DFT results

substitutional N on the O site near the interface of SiO2 on the polar faces of GaN, a-SiO2/GaN(0001) Ga-face, interface 1, 5.8 Å into the a-SiO2, site bonded to 2 Si by HISS (remark: one site in one model; shallow levels aren't counted) => stable charge with the Fermi level at the VBM of GaN 1 e, stable charge with the Fermi level at the CBM of GaN -1 e
interstitial O near the Al2SiO5/GaN(0001) interface, interface 2: N-polar GaN (000-1) vs. amorphous Al2SiO5, site 4.6 Å inside the Al2SiO5, bonded to 2 Al + 1 O when charged 0, to 2 Al when charged -2 by HSE06 (remark: one site in one model; shallow levels aren't counted; includes a wider rearrangement of the stack; the defect moves or rebonds away from this site; its depth differs with its charge) => stable charge with the Fermi level at the VBM of GaN 0.00 e, stable charge with the Fermi level at the CBM of GaN -2 e
O vacancy with 2 N in place of 2 O beside it near the interface of Al2O3 on GaN(0001), Al2O3/GaN interface #1 (Ga-polar, (0001)), 0.8 Å on the amorphous Al2O3 side by HISS (remark: one site in one model; shallow levels aren't counted; involves a charge at which two N have bonded as N2 or its anion; the defect moves or rebonds away from this site; includes a wider rearrangement of the stack) => stable charge with the Fermi level at the VBM of GaN 4 e, stable charge with the Fermi level at the CBM of GaN 0.00 e